hydroxylated monoclinic HfO2(-111), with 2.3 terminal OH, 2.3 bridging OH and 2.3 H2O per nm², recoil ejection of H2O from the surface, recoil group: whole H2O, direction: outward normal, surface attachment: 1 O-Hf bond, depth of group's O below highest atom: 0.25 Å, cell: 1.31 nm², temperature: 0 K by r2SCAN molecular dynamics (remark: not checked against measurements; may be off, as the trajectory didn't conserve energy well) -> outward translational energy of desorbed H2O (estimated, 1.59 eV recoil) 0.06 eV